Computed values

Zn2Mo3O8 (No. 186) by r2SCAN+U → total magnetic moment per atom 0.00 μB per atom
NiPd2Sn4 (No. 166) by r2SCAN → total magnetic moment per atom 0.00 μB per atom
ScSbSe3 (No. 160) by r2SCAN+rVV10 → total magnetic moment per atom 0.00 μB per atom
Y3GeN2 (No. 194) by r2SCAN → total magnetic moment per atom 0.00 μB per atom
Sm4N2S3 (No. 12) by r2SCAN (remark: 4f moments left out) → total magnetic moment per atom 0.00 μB per atom
MgCd2Te3 (No. 9) by HSE06 → total magnetic moment per atom 0.00 μB per atom
orthorhombic antiperovskite Ca3GeO (No. 62) by r2SCAN → total magnetic moment per atom 0.00 μB per atom
YbH2 (Pnma) by r2SCAN → total magnetic moment per atom 0.00 μB per atom
Ti2ZnAl (No. 123) by r2SCAN (remark: the magnetic order is undecided) → total magnetic moment per atom 0.49 μB per atom
Ti2ZnO (Cmcm) by r2SCAN (remark: the magnetic order is undecided) → total magnetic moment per atom 0.00 μB per atom
melilite-type Er2Be2GeO7 by r2SCAN (remark: 4f moments left out) → total magnetic moment per atom 0.00 μB per atom
Sm2AlS (Cmcm) by r2SCAN (remark: 4f moments left out) → total magnetic moment per atom 0.00 μB per atom
Rb5AgI4 (No. 139) by r2SCAN+rVV10 → total magnetic moment per atom 0.00 μB per atom
PbSb2O6-type SrSb2O6 (No. 162) by HSE06 → total magnetic moment per atom 0.00 μB per atom
Y3In5 (No. 63) by r2SCAN → total magnetic moment per atom 0.00 μB per atom
LiPbP3O9 (No. 2) by r2SCANh → total magnetic moment per atom 0.00 μB per atom
Mo3Ni (No. 223) by r2SCAN → total magnetic moment per atom 0.00 μB per atom
Sr3InIrO6 (R-3c) by r2SCAN → total magnetic moment per atom 0.00 μB per atom
LiV4O10 (No. 31) by r2SCAN+U → total magnetic moment per atom 0.00 μB per atom
In4As3S (No. 121) by r2SCAN+rVV10 → total magnetic moment per atom 0.00 μB per atom
AlSiO3 (P-31m) by r2SCAN+rVV10 → total magnetic moment per atom 0.00 μB per atom
SrGaSn (No. 194) by rev-vdW-DF2 → total magnetic moment per atom 0.00 μB per atom
WCoB (No. 62) by r2SCAN → total magnetic moment per atom 0.00 μB per atom
Nb5C4 (No. 12) by r2SCAN → total magnetic moment per atom 0.00 μB per atom